[transition-state theory on optB88-vdW//r2SCAN+rVV10] a-SiO2 with a surface OH coverage of 4.1 per nm², reaction O-H* + MoO2Br2 → O-MoOBr2(OH)*, supercell area 1.45 nm², p_gas = 10 Pa (remark: r2SCAN+rVV10 missed its lab check on sticking probabilities; one patch of a glass that a learned potential made; the product can fall back, so it assumes a further step that takes 1 s; the slab has a lower form; with estimated vibrations): log10(r_net / s⁻¹) per site at 150 °C, competing reactions neglected = -9.4, log10(r_net / s⁻¹) per site at 250 °C, competing reactions neglected = -10.4, log10(r_net / s⁻¹) per site at 350 °C, competing reactions neglected = -11.0, log10(r_net / s⁻¹) per site at 450 °C, competing reactions neglected = -11.5
[B3LYP-D4/C-PCM] reaction Si(CH3)3-OSi(CH3)3 + H2O (Si–O cleavage, aq), microsolvated by 3 additional waters, in pure water, direct adduct-free channel (remark: this method missed its lab check): G(top) − G(bottom) at 25 °C for the two points that set the ωB97M-V barrier = 174.5 kJ mol⁻¹
[r2SCAN] amorphous indium gallium zinc oxide with an atomic ratio of In:Ga:Zn = 2:1:1, Ga atom (bonded to 4 O; 3.90 Å from the defect) at an O vacancy holding one H (charge -1; as H on metal; the missing O was bonded to 1 In, 1 Ga and 1 Zn; nearest metals Zn at 1.9 Å, In at 2.2 Å, Ga at 2.4 Å, Ga at 3.0 Å and Ga at 3.4 Å) (remark: not checked against measurements; a learned potential made the glass; metals trap two of the electrons, and in HSE06 such forms are almost never as stable as charge +1; includes a lasting rearrangement of the glass; without the cell's charged background, about 0.2 eV higher per unit of positive charge; with the core hole its sign may differ): Ga 1s binding energy shift in the initial-state approximation, relative to the Ga mean in the pristine film = 0.05 eV, initial-state gallium 1s core-electron binding energy minus that of the same atom without the defect = -0.17 eV
[r2SCAN] Al (Fm-3m), in shear on (001) along [110], other stresses relaxed (remark: past the first instability in r2SCAN): lowest phonon frequency at 21% shear strain (small-supercell wavevectors, translational modes excluded, negative if imaginary) = -1.17 THz
[DD-RSH-CAM] rhombohedral antimony tritelluride, N interstitial (remark: this charge state isn't settled): distance between N and its nearest neighbor Te in the -1 charge state = 2.06 Å, distance between N and its nearest neighbor Sb in the -3 charge state = 2.08 Å
[HSE06] CO-for-Te substitution in a suspended 2H-MoTe2 monolayer: stable defect charge q (EF = midgap) = 0.00 e, largest stable q (signed) = 0.00 e, stable charge state, min. = -1 e
[r2SCAN on HSE06 geometries] beta-trisilicon tetranitride, P substitutional on Si adjacent to the H interstitial, q = -1, S = 1/2, approximately C1 symmetry (remark: this charge is never the stable one): spin population summed over all H atoms = 0.00 electrons, spin population summed over all N atoms = 0.32 electrons, spin population summed over all P atoms = 0.59 electrons, spin population summed over all Si atoms = 0.10 electrons
[harmonic transition-state theory on rev-vdW-DF2] the reaction SiCl3OCH(CH3)2* → SiCl2OCH(CH3)2* + Cl* on Si-terminated C49-TiSi2(021) (axes a < c < b) (remark: this method missed its lab check on barriers; the saddle is mainly another motion than the bond's breaking): log10 of the forward rate constant in s⁻¹ at 200 °C = 5.5, log10 of the forward rate constant in s⁻¹ at 300 °C = 6.6, log10 of the forward rate constant in s⁻¹ at 400 °C = 7.4, lg(k_rev/s⁻¹) at 300 °C, site-normalised, unit coverages = -2.4, log10 of the reactive sticking coefficient at 300 °C = -6.1
[rev-vdW-DF2] adlayer of CoCp on Si-terminated CoSi2(111), surface cell area 1.49 nm² (remark: not checked against measurements): average formation energy per adsorbate at a coverage of 0.7 nm⁻², relative to bulk Co and gas-phase CH4 and H2 = 4.04 eV, average formation energy per adsorbate at a coverage of 1.3 nm⁻², relative to bulk Co and gas-phase CH4 and H2 = 4.12 eV, average formation energy per adsorbate at a coverage of 2.0 nm⁻², relative to bulk Co and gas-phase CH4 and H2 = 4.20 eV, average formation energy per adsorbate at a coverage of 2.7 nm⁻², relative to bulk Co and gas-phase CH4 and H2 = 4.29 eV, average formation energy per adsorbate at a coverage of 3.4 nm⁻², relative to bulk Co and gas-phase CH4 and H2 = 4.89 eV, average formation energy per adsorbate at a coverage of 4.0 nm⁻², relative to bulk Co and gas-phase CH4 and H2 = 5.25 eV
[PBE0-D3(BJ)/SMD//B3LYP-D4] aqueous cleavage of the Si-H bond of Si(SiH3)(PH2)(OH)-H (a cluster model of silicon with phosphorus) by F⁻, associative pathway, 3 additional explicit waters, etchant concentration 1 mol/L (remark: this method missed its lab check; the change with temperature is unreliable; rough, as its top isn't a saddle): log10 of the Eyring rate constant per bond (s⁻¹) at 80 °C and 1 M etchant = -0.9
[transition-state theory on r2SCAN+rVV10] amorphous Si2N2O slab bearing NH2 (1.7 nm⁻²), OH (3.4 nm⁻²) and NH (3.4 nm⁻²), reaction N-H* + GeCl4 → N-GeCl3* + HCl, supercell area 1.18 nm², p_gas = 10 Pa (remark: this method missed its lab check on sticking probabilities; its edge-sharing tetrahedra may be unusually reactive; one patch of a glass that a learned potential made; the slab has a lower form): log10(k_rev/s⁻¹) at 250 °C = 7.3, log10 of the reactive uptake coefficient at 250 °C = -5.4
[HSE06 (relaxed in HSE06)] interstitial H in amorphous In-Ga-Zn oxide (In:Ga:Zn = 1:2:1), mean over sites (remark: a learned potential made the glass; probably too shallow; leaves out levels buried in the valence band, so may be too shallow): position of the filled H Kohn–Sham state relative to the CBM at charge -1 = -2.35 eV
[RPBE//rev-vdW-DF2] the reaction Ir(acac)2* + H* → Ir(acac)* + Hacac* on Ir(211), Hacac: acetylacetone (enol), acac: acetylacetonate (remark: this method puts whole depositions too far uphill): surface reaction energy ΔE, each adsorbate in its own cell = -0.12 eV
[CCSD(T)//ωB97X-D3(BJ)] cleavage of the IrH2–F bond in gas-phase IrH2F (remark: not checked against measurements): bond strength (BDE, 0 K) = 4.01 eV
[LAK + Boltzmann transport with a constant mean free path] Mg3Sn (P6_3/mmc), structure optimized with r2SCAN (remark: the same calculation in r2SCAN missed its lab check; a component's sign depends on the scattering that is assumed): low-field Hall coefficient R0 for H ∥ a at T = 295 K = -1.53 ×10⁻¹⁰ m³/C, low-field ordinary Hall coeff. (295 K, B ∥ c, n-type negative) = -1.26 ×10⁻¹⁰ m³/C, low-field ordinary Hall constant at 295 K, averaged over field directions (positive if hole-like) = -1.44 ×10⁻¹⁰ m³/C
[r2SCAN+rVV10] one Mg atom on a substrate-free 1H-WSe2 single layer with an isolated Se vacancy in the upper atomic plane of Se, transition state for permeation through the layer (remark: the top is a crossing of two electronic states): deformation energy of the sheet = 5.62 eV
[r2SCAN+rVV10] monoclinic P21/c ZrO2 co-doped with Al (6.25%) and Ta (6.25%) on the cation sublattice, polar-phase (001) in-plane lattice, ε∥ = +2%, this phase in its lowest-energy epitaxial orientation, single quasirandom Zr28Al2Ta2O64 supercell: average Bader charge of Al = 2.60 e, average Bader charge of Zr = 2.68 e, average Bader charge of Ta = 3.04 e, average Bader charge of O = -1.35 e
[r2SCAN+rVV10] Cu(110)/wz-AlN(0001)/Cu(110) heterostructure under short-circuit conditions, 8 cation planes thick, fcc Cu strained to fit the film, abrupt single-domain model, at the interface that the polarization points away from (remark: not checked against measurements): distance between the film's outermost cation plane and the first electrode plane = 2.33 Å, rumpling of the electrode's first atomic plane = 0.25 Å, areal Bader charge density of the nearer half of the electrode = 3.19 e/nm², average Bader charge of the film's outermost N atoms = -2.13 e, largest outward offset of the film's N from its terminal cation layer = 0.62 Å
[ωB97M-V/SMD//B3LYP-D4] aqueous cleavage of the Si-F bond of Si(OSiH3)2(OH)-F (a cluster model of fluorinated SiO2) by water, associative reaction in pure water with 3 more waters included explicitly, alternative to the lowest route found (remark: this method missed its lab check): Gibbs free energy of activation ΔG‡ at 25 °C for the greatest climb from the reactants or any previously reached minimum = 73.4 kJ mol⁻¹
[r2SCAN+rVV10//rev-vdW-DF2] reaction Co(EtCp)2(g) + AlI3(g) + 5 H2(g) → CoAl(s) + 7 C2H4(g) + 3/2 I2(g) (remark: this method missed its lab check, putting depositions too far uphill): electronic energy of reaction = 3.92 eV, reaction free energy ΔG(T = 200 °C, pi = 1 bar for each gas) = 2.60 eV, reaction free energy ΔG(T = 300 °C, pi = 1 bar for each gas) = 2.23 eV, reaction free energy ΔG(T = 400 °C, pi = 1 bar for each gas) = 1.88 eV
[rev-vdW-DF2] reaction SiCl2* → SiCl* + Cl* on Si-terminated ZrSi2(021) (axes c < a < b) (remark: this method missed its lab check; the saddle is mainly another motion than the bond's breaking): forward barrier Ea,fwd, referenced to the adsorbed reactant = 0.21 eV, ETS relative to the gas-phase reactant = -2.11 eV
[transition-state theory with Eckart tunneling on ωB97M-V//ωB97X-D3(BJ)] the gas-phase insertion BCl3 + SiCl2 → BCl2SiCl3 (remark: this method missed its lab check on rates; may be far slower at low pressure): common logarithm of the limiting high-pressure reaction probability per collision at 100 °C = -5.7, common logarithm of the limiting high-pressure reaction probability per collision at 200 °C = -5.6, common logarithm of the limiting high-pressure reaction probability per collision at 300 °C = -5.4, common logarithm of the limiting high-pressure reaction probability per collision at 400 °C = -5.3
[r2SCAN-D4//ωB97X-D3(BJ)] gas-phase dissociative electron attachment e⁻ + MoCl3(NCMe)2 → MoCl2(NCMe)2 + Cl⁻, NCMe: acetonitrile (remark: not checked against measurements): thermochemical threshold at 0 K = -0.03 eV
[PBE0-D3(BJ)//ωB97X-D3(BJ)] electron-impact ion-pair formation from gas-phase AlCl2(AsH3) giving AlCl(AsH3)⁺ and Cl⁻ (remark: not checked against measurements): thermochemical threshold at 0 K = 7.48 eV
[rev-vdW-DF2] Si2H6 on the bare NiAl(110) surface, non-dissociative adsorption, θ = 1.08 nm⁻² (remark: partly dissociated, with a bond stretched by over 18%): shortest Si-Ni bond length between adsorbate and surface = 2.30 Å
[r2SCAN-D4//PBE0-D3(BJ)] gas-phase reaction PMe3 + NH3 → PMe2(NH2) + CH4 (remark: not checked against measurements; the barrier from the reactants' complex may be much higher): ΔH‡ (298 K), one step, relative to separated reactants = 271.5 kJ mol⁻¹
[rev-vdW-DF2] bare Ru(0001), ordered monolayer of the phosphonic acid C11H26NO3P (R-PO(OH)2 → RPO3H* + ½ H2, R = 11-aminoundecyl), 3.17 molecules per nm², 1 per cell (remark: this kind of calculation missed its lab check; such changes were mostly too negative): work-function modification Δϕ due to the coating = -2.63 eV
[B3LYP-D4/C-PCM] HF2⁻ attack on a Si(OH)3-OSi(OH)3 cluster representing SiO2 with Si–O bond rupture in aqueous medium, associative pathway, 4 additional explicit waters, etchant concentration 1 mol/L (remark: this method missed its lab check): G(top) − G(bottom) at 25 °C for the two points that set the ωB97M-V barrier = 51.2 kJ mol⁻¹
[optB88-vdW//rev-vdW-DF2] reaction MoH((CH3)3CN)2Cl* → Mo((CH3)3CN)2Cl* + H* on Mo(110) (remark: the same calculation in rev-vdW-DF2 missed its lab check; a ligand is bound by another atom than usual): forward barrier Ea,fwd, referenced to the adsorbed reactant = 0.55 eV
[PBE0-D3(BJ)] gas-phase reaction BMe2(NC4H8) → BMe2 + NC4H8, NC4H8: pyrrolidino: initial-state B-N bond length for the ligand that is lost = 1.399 Å, total Wiberg-Mayer bond order to the dissociating ligand = 1.34, relaxed force constant of the bond that breaks = 630 N/m, Bader charge of the leaving ligand in the reactant = -0.71 e, vertical bond dissociation energy, electronic energy only = 534 kJ mol⁻¹
[PBE0-D3(BJ)//ωB97X-D3(BJ)] electron-impact ion-pair formation from gas-phase SeF6 giving SeF5⁺ and F⁻ (remark: not checked against measurements): thermochemical threshold at 0 K = 11.15 eV
[r2SCAN] indium(III) phosphide, C substitutional on P adjacent to the H interstitial, charge 0, C3v symmetry, local vibrational mode: the 2nd highest of 4, a bend or wag of H across its bond to C, 2-fold degenerate: fractional contribution of the defect's hydrogen atom to the kinetic energy of the mode = 0.76, fractional contribution of the defect's carbon atom to the kinetic energy of the mode = 0.23